First-principles data

Task: estimate the r²SCAN shifted to the HSE06 gap result for Na4CuTeO6 (C2/c).
Answer: index of refraction at 14° to the a-axis for a wavelength of 589 nm 1.75, index of refraction for b-polarized light (589 nm) 1.79 and RI at 589 nm (29° from the c axis) 1.88